Simulation summary

pyrite-type lead dioxide (001), 8.1 Å film / r2SCAN+rVV10 / VBM depth below vacuum 7.70 eV
sodium hexachloropalladate(IV) (Na₂PdCl₆) in R3̄, No. 148, two-dimensional structure, 1 layer / PBEsol / VBM depth below vacuum 7.79 eV
ordered TlBr₀.₈I₀.₂ (100) in C2/m, No. 12, 13.5 Å film / HSE06 / VBM depth below vacuum 5.91 eV
InAl₄N₂P₃ (112̄0) in R3m, No. 160, 3.6 Å film / LDA / VBM depth below vacuum 5.74 eV
weissbergite (thallium antimony sulfide) in P1̄, No. 2, (001) face, 11.2 Å film / r²SCAN / VBM depth below vacuum 5.32 eV
magnesium orthosilicate (Mg₂SiO₄) in Fddd, No. 70, (001) face, 10.8 Å film / HISS / VBM depth below vacuum 8.63 eV
ordered Si₀.₅Ge₀.₂₅Sn₀.₂₅ (110) in Fmm2, No. 42, 13.0 Å film, hydrogen-capped / PBEsol / VBM depth below vacuum 4.43 eV
ordered Ge₀.₈Si₀.₂ (101) in I4₁/amd, No. 141, 11.8 Å film, hydrogen-capped / r2SCAN+rVV10+SOC / VBM depth below vacuum 4.49 eV
Cs2ZnSnTe4 in I-42m, (100) surface, 4.5 Å film / r²SCAN / VBM depth below vacuum 5.26 eV
Ga5P2AsSb2 in Imm2, (100) surface, 8.1 Å film / HISS / VBM depth below vacuum 5.27 eV
MgLaCuP₂ (112̄0) in P3m1, No. 156, 6.2 Å film / PBEsol / VBM depth below vacuum 3.89 eV
Li2TlCl3 in Immm, (010) surface, 10.2 Å film / vdW-DF-C09 / VBM depth below vacuum 6.47 eV
12H-cadmium iodide in P3̄m1, No. 164, two-dimensional structure, 2 layers / rev-vdW-DF2 / VBM depth below vacuum 6.44 eV
VSn₂PtS₈ in Cm, No. 8, two-dimensional structure, 2 layers / r²SCAN / VBM depth below vacuum 6.28 eV
LiH₂N in C2/c, No. 15, two-dimensional structure, 3 layers / MVS / VBM depth below vacuum 4.60 eV
KFeMo₂O₈ (101̄0) in P3̄m1, No. 164, 9.8 Å film / PBEsol / VBM depth below vacuum 5.45 eV
ordered Si₀.₅Sn₀.₅ (100) in C2, No. 5, 13.2 Å film, hydrogen-capped / r²SCAN / VBM depth below vacuum 4.79 eV
MnPt₃O₈, Cr_Pt defect in a sheet, 1 in 9 / HSE06 / VBM depth below vacuum 8.28 eV
CsPSSe₂ (110) in Immm, No. 71, 5.7 Å film / HSE06 / VBM depth below vacuum 5.59 eV
GeHfO₃ (112̄0) in R3m, No. 160, 11.5 Å film / HSE06 / VBM depth below vacuum 6.22 eV
Cu₂ZnSiSSe₃ (010) in Cm, No. 8, 7.7 Å film / r2SCAN+rVV10 / VBM depth below vacuum 5.56 eV
Na₂TlPS₄ (100) in I4̄2m, No. 121, 7.0 Å film / LDA / VBM depth below vacuum 5.75 eV
HfSeTe, two-dimensional structure / HSE12s (remark: doubtful) / VBM depth below vacuum 5.24 eV
Rb₂AgCoCl₆ (101̄0) in P3̄m1, No. 164, 5.9 Å film / PBEsol / VBM depth below vacuum 4.70 eV
Zr2N2O in I4/mmm, (101) surface, 11.3 Å film / r2SCAN+D3(BJ)-ATM+SOC / VBM depth below vacuum 5.06 eV
Hf₃TiS₂Se₆ in C2, No. 5, two-dimensional structure, 2 layers / TASK / VBM depth below vacuum 5.97 eV
Rb2CuCl2Br2 in Cmce, (001) surface, 10.7 Å film / LDA / VBM depth below vacuum 6.23 eV
NaAcPo₂ (112̄0) in R3̄m, No. 166, 4.8 Å film / HSE06 / VBM depth below vacuum 5.28 eV
strontium tellurate (SrTeO₄) in P2/c, No. 13, (001) face, 10.6 Å film / LDA / VBM depth below vacuum 6.41 eV
GeC in P2/m, sheet, 1 layer / LDA / VBM depth below vacuum 4.57 eV
cubic calcium fluoride (311), 6.5 Å film / HSE06 / VBM depth below vacuum 9.61 eV; vs measured: CaF2 (Fm-3m): ionisation energy 11.96 eV (printed as work function, Fermi energy plus half the gap)
CaHgBr₂ (112̄0) in R3̄m, No. 166, 8.3 Å film / MVS / VBM depth below vacuum 4.80 eV